DFT results

Within r2SCAN meta-GGA, Sc2SbS [R-3m] (on the lattice of Sc2BiS) is found to have a near-Fermi-level density of states (DOS, window half-width ≈ 0.2 eV) of 0.469 states/eV per atom and a Fermi-surface average of vF of 4.706 10⁵ m/s. MoS4Ta [P-6m2] was studied in DFT-LDA, where its near-Fermi-level density of states (DOS, window half-width ≈ 0.2 eV) equals 0.405 states/eV per atom. Within r2SCAN meta-GGA, GeTiS2Te2 [P-3m1] is found to have a near-Fermi-level density of states (DOS, window half-width ≈ 0.2 eV) of 0.292 states/eV per atom. F2MoOTl [P4/mmm] was studied in DFT-LDA, where its near-Fermi-level density of states (DOS, window half-width ≈ 0.2 eV) equals 0.610 states/eV per atom.